Calculated properties

Compound; Symmetry; Theory; Remark; Highest zone-center phonon frequency [cm⁻¹]
Zr2Al; I4/mcm; HISS; without LO-TO splitting; 377
CsNaWCl6; P312; GGA-PBEsol; without LO-TO splitting; 342